| compound | symmetry | method | result |
|---|---|---|---|
| Ti5CoAs2 | I4/mcm | r²SCAN | nearest neighbours (Co–Co) 2.52 Å; nearest neighbours (Ti–Ti) 2.52 Å; nearest neighbours (Ti–Co) 2.54 Å; nearest neighbours (Ti–As) 2.57 Å |
| PdAu4In2 | Cmmm | r²SCAN | nearest neighbours (Au–Au) 2.79 Å; nearest neighbours (Au–In) 2.82 Å; nearest neighbours (Pd–In) 2.86 Å |
| La2CuHfS5 | Cmc2_1 | r²SCAN | nearest neighbours (Cu–S) 2.26 Å; nearest neighbours (Hf–S) 2.45 Å; nearest neighbours (La–S) 2.87 Å |
| FrHgCl2 | I4mm | r2SCAN+rVV10 | nearest neighbours (Hg–Hg) 2.70 Å; nearest neighbours (Hg–Cl) 2.73 Å; nearest neighbours (Fr–Cl) 3.55 Å |
| UPdIn | P-62m | r²SCAN | nearest neighbours (Pd–In) 2.78 Å; nearest neighbours (U–Pd) 3.06 Å |
| Tl(BF4)F | P-1 | r²SCAN | nearest neighbours (B–F) 1.36 Å; nearest neighbours (Tl–F) 1.99 Å |
| BaSr(SeO3)2 | R-3 | r²SCAN | nearest neighbours (Se–O) 1.70 Å; nearest neighbours (Sr–O) 2.53 Å; nearest neighbours (Ba–O) 2.80 Å |
| NdP5O14 | P21/c | r²SCAN | nearest neighbours (P–O) 1.46 Å; nearest neighbours (Nd–O) 2.40 Å |
| Li4SrBi2 | R-3m | r²SCAN | nearest neighbours (Li–Bi) 2.79 Å; nearest neighbours (Li–Sr) 3.52 Å |
| Sc2AlSi2 | C2/m | r²SCAN | nearest neighbours (Si–Si) 2.39 Å; nearest neighbours (Al–Si) 2.47 Å; nearest neighbours (Sc–Si) 2.77 Å |
| Ba3PbBr4F4 | P4mm | r2SCAN+rVV10 | nearest neighbours (Pb–F) 2.59 Å; nearest neighbours (Ba–F) 2.63 Å; nearest neighbours (Pb–Br) 3.25 Å; nearest neighbours (Br–F) 3.28 Å; nearest neighbours (Ba–Br) 3.35 Å |
| Ni3Pd2Ga8 | Cmmm | r²SCAN | nearest neighbours (Ni–Ga) 2.45 Å; nearest neighbours (Pd–Ga) 2.51 Å |
| Sc4Mg | I4/mmm | r²SCAN | nearest neighbours (Sc–Mg) 3.20 Å; nearest neighbours (Sc–Sc) 3.24 Å |
| RbNaSO4 | P31c | r²SCAN | nearest neighbours (S–O) 1.48 Å; nearest neighbours (Na–O) 2.21 Å; nearest neighbours (Rb–O) 2.99 Å |
| Fe2Pd5 | C2/c | r²SCAN | nearest neighbours (Fe–Pd) 2.59 Å |
| Ba3Mg4 | I4/mmm | r²SCAN | nearest neighbours (Mg–Mg) 3.16 Å; nearest neighbours (Ba–Mg) 3.82 Å |